Formula & Space group & Theory & Result \\
\hline
hexagonal C18InSi17Ta36 & P-6m2 & r2SCAN & lowest optical phonon frequency ω_opt(Γ) 73 cm⁻¹; maximum phonon frequency ω_max at the Gamma point (no NAC) 672 cm⁻¹ \\
orthorhombic Ge13La4Sr3 & Cmcm & r2SCAN & lowest optical phonon frequency ω_opt(Γ) -15 cm⁻¹; maximum phonon frequency ω_max at the Gamma point (no NAC) 253 cm⁻¹ \\
cubic Ba2K2Te3 & I213 & r²SCAN+rVV10 & lowest optical phonon frequency ω_opt(Γ) 52 cm⁻¹; frequency of the highest optical mode at the Γ point (LO–TO splitting included) 146 cm⁻¹ \\
trigonal Ir2O6Sr & P-31m & r2SCAN & lowest optical phonon frequency ω_opt(Γ) 122 cm⁻¹ \\
monoclinic O28Ta3TcThY11 & P2 & r2SCAN & lowest optical phonon frequency ω_opt(Γ) 39 cm⁻¹; maximum phonon frequency ω_max at the Gamma point (no NAC) 885 cm⁻¹ \\
cubic Gd2O7Zr2 & Fd-3m & r2SCAN & lowest optical phonon frequency ω_opt(Γ) 39 cm⁻¹ \\
triclinic HfO5Sc2 & P-1 & r2SCAN & lowest optical phonon frequency ω_opt(Γ) 99 cm⁻¹; frequency of the highest optical mode at the Γ point (LO–TO splitting included) 753 cm⁻¹ \\
tungstenite (S2W) & P63/mmc & r²SCAN+rVV10 & lowest optical phonon frequency ω_opt(Γ) 25 cm⁻¹; frequency of the highest optical mode at the Γ point (LO–TO splitting included) 442 cm⁻¹ \\
tetragonal BeCu8Lu7Pt16 & P4/mmm & r2SCAN & lowest optical phonon frequency ω_opt(Γ) 58 cm⁻¹; maximum phonon frequency ω_max at the Gamma point (no NAC) 194 cm⁻¹ \\